Calculated properties

## extra O atom at an interstitial site near the SiO<sub>2</sub>/Si<sub>3</sub>N<sub>4</sub> interface, 5.8 Å into the amorphous SiO2 from interface 1, bonded to 1 O + 1 Si at charge 0, bonded to 2 Si at charge -2
TASK results
remark: one site in one model; a metastable level in HSE06; its depth differs with its charge; the same calculation in HSE06 missed its lab check
transition level above valence band of amorphous Si3N4 (0/-1): 0.29 eV